Simulation summary

r2SCAN-D4//ωB97X-D3(BJ) gives the gas-phase dissociative ionization e⁻ + InMeCl2 → InCl2⁺ + CH3 + 2 e⁻ (remark: not checked against measurements) a minimum energy thermochemically required for the reaction at 0 K of 10.64 eV.